The reaction O-H* + Hf(NEtMe)4 → O-Hf(NEtMe)3* + HNEtMe (Hf(NEtMe)4 = tetrakis(ethylmethylamido)hafnium) on amorphous Ta2O5 with 4.7 OH per nm² (1.27 nm² cell, gas at 10 Pa) was studied in transition-state theory on optB88-vdW//r²SCAN+rVV10 (remark: r2SCAN+rVV10 missed its lab check on sticking probabilities; an upper limit; no saddle was found; one patch of a glass that a learned potential made; the slab has a lower form), where its log10 of the reaction probability at 250 °C equals 0.0.
the gas-phase ion-pair formation e⁻ + SnHMe → SnMe⁺ + H⁻ + e⁻ was studied in r²SCAN-D4//ωB97X-D3(BJ) (remark: not checked against measurements), where its thermochemical threshold at 0 K equals 8.72 eV.
Within r²SCAN+rVV10//rev-vdW-DF2, CoZn13 (C2/m) (remark: not checked against measurements) is found to have an E_f of -0.1 eV/atom.
Within PBEsol on r²SCAN+rVV10 geometries, a wurtzite Al0.67Sc0.33N(0001) thin-film capacitor with its top and bottom Ta(110) electrodes shorted together (8 cation planes thick, ordered alloy with zigzag chains of the rarer cation, bcc Ta strained to fit the film, single domain) (remark: the same calculation in r2SCAN+rVV10 missed its lab check; the electrode is strained by up to 5.2%; an interface reacted; includes any change in the interface's bonding) is found to have a change in electron Schottky barrier height on polarization reversal (P away from minus toward the electrode) of -0.08 eV.